Simulation summary

diamond-cubic Ge, Zn at an interstitial site (Zn_i), total magnetic moment 1 μB for q = +1 and 0 μB for q = 0; HISS; mass-weighted lattice relaxation ΔQ between the +1 and 0 charge states: 0.48 amu^½ Å; max. atomic displacement, +1/0: 0.01 Å
baddeleyite-type HfO2, H at an interstitial site (H_i), total magnetic moment 1 μB for q = 0 and 0 μB for q = -1; DD-r2SCAN (remark: one charge is never the lowest (negative U)); mass-weighted lattice relaxation ΔQ between the 0 and -1 charge states: 3.62 amu^½ Å; max. atomic displacement, 0/-1: 0.56 Å
monoclinic ZrO2, substitutional Ge impurity at the Zr site (GeZr), total magnetic moment 1 μB for q = -1 and 0 μB for q = -2; HSE06 (remark: one charge is never the lowest (negative U)); mass-weighted lattice relaxation ΔQ between the -1 and -2 charge states: 1.86 amu^½ Å; max. atomic displacement, -1/-2: 0.15 Å
diamond cubic Si (space group Fd-3m), Au on Si's site next to interstitial F, net spin 1 μB at charge +1 and 2 μB at charge 0; HISS (remark: it has rearranged away from the named sites; the spin is unsure); mass-weighted lattice relaxation ΔQ between the +1 and 0 charge states: 2.44 amu^½ Å; max. atomic displacement, +1/0: 0.15 Å
InGaZnO4 (space group P2/m, #10), O vacancy complexed with an O vacancy (VO–VO), cation-ordered cell, pair of O sites: 2 Ga + 2 Zn neighbours, average bond length 1.99 Å, and 2 Ga + 2 Zn neighbours, average bond length 1.99 Å, M = 1 μB at charge +1, M = 0 μB at charge 0, metastable structure in charge state +1; HSE06 (remark: one charge is never the lowest (negative U)); mass-weighted lattice relaxation ΔQ between the +1 and 0 charge states: 5.96 amu^½ Å; max. atomic displacement, +1/0: 0.26 Å
interstitial H near the interface of pseudomorphic Al0.25Ga0.75N on GaN(0001), 2.7 Å into the GaN from interface 1, the Ga face, (0001), of GaN against Al0.25Ga0.75N, bonded to 1 N at charge +1, bonded to 3 Ga at charge -1; HSE06 (remark: one site in one model; its depth differs with its charge; this method missed its lab check; includes rebonding); 1D configuration coordinate offset ΔQ, charge states +1/-1: 7.6 amu^½ Å
4H-SiC, Pt at an interstitial site (Pt_i), total magnetic moment 0 μB for q = 0 and 1 μB for q = -1; DD-r2SCAN; mass-weighted lattice relaxation ΔQ between the 0 and -1 charge states: 2.91 amu^½ Å; max. atomic displacement, 0/-1: 0.32 Å
bixbyite In2O3 (space group Ia-3, #206), substitutional vanadium impurity at the In site, 6-fold O-coordinated In site, mean distance 2.19 Å, total magnetic moment 1 μB for q = +1 and 2 μB for q = 0; DD-r2SCAN; mass-weighted lattice relaxation ΔQ between the +1 and 0 charge states: 1.91 amu^½ Å; max. atomic displacement, +1/0: 0.22 Å
α-GaN, Ga vacancy complexed with a N vacancy (VGa–VN), total magnetic moment 0 μB for q = 0 and 1 μB for q = -1; HISS; mass-weighted lattice relaxation ΔQ between the 0 and -1 charge states: 8.19 amu^½ Å; max. atomic displacement, 0/-1: 0.56 Å
β-Si3N4, Fe at an interstitial site (Fe_i), spin-polarized, total moment 2 μB at charge state 0 and 3 μB at charge state -1, not the lowest-energy structure but a metastable one at charge state -1; HISS; mass-weighted lattice relaxation ΔQ between the 0 and -1 charge states: 3.85 amu^½ Å; max. atomic displacement, 0/-1: 0.46 Å
zinc-blende InP, In vacancy (VIn), total magnetic moment 1 μB for q = -2 and 0 μB for q = -3; HSE06; mass-weighted lattice relaxation ΔQ between the -2 and -3 charge states: 4.65 amu^½ Å; max. atomic displacement, -2/-3: 0.42 Å
low quartz (SiO2), substitutional Pd impurity at the Si site (PdSi), spin-polarized, total moment 2 μB at charge state 0 and 1 μB at charge state -1, not the lowest-energy structure but a metastable one at charge state 0; DD-r2SCAN (remark: a lower state was found); mass-weighted lattice relaxation ΔQ between the 0 and -1 charge states: 3.69 amu^½ Å; max. atomic displacement, 0/-1: 0.30 Å